First-principles data

crystal	system	method	remark	log10 of the total rate of unimolecular breakdown in one step, in s⁻¹, at 100 °C	log10 of the total rate of unimolecular breakdown in one step, in s⁻¹, at 200 °C	log10 of the total rate of unimolecular breakdown in one step, in s⁻¹, at 300 °C	log10 of the total rate of unimolecular breakdown in one step, in s⁻¹, at 400 °C	temperature giving a total first-order rate constant of 0.01 s⁻¹ for one-step unimolecular decomposition [°C]
gaseous Al(N(CH3)2)2I	10 Pa in 100 Pa of N2	unimolecular rate theory on r2SCAN-D4//PBE0-D3(BJ)	the same calculation in ωB97M-V missed its lab check on main-group rates	-8.8	-4.1	-1.0	1.2	265
gaseous Al(C2H5)2(CH3)	10 Pa in 100 Pa of N2	unimolecular rate theory on PBE0-D3(BJ)	the same calculation in ωB97M-V missed its lab check on main-group rates	-5.0	-1.2	1.2	3.0	175
gaseous Al(CH3CH(CH2)CH3)2Cp	10 Pa in 100 Pa of N2	unimolecular rate theory on ωB97M(2)//PBE0-D3(BJ)	the same calculation in ωB97M-V missed its lab check on main-group rates	-6.8	-2.5	0.3	2.3	215
gaseous Al(CH3CH(CH2)CH3)Br2	10 Pa in 100 Pa of N2	unimolecular rate theory on r2SCAN-D4//PBE0-D3(BJ)	the same calculation in ωB97M-V missed its lab check on main-group rates	-1.9	1.1	3.1	4.6	95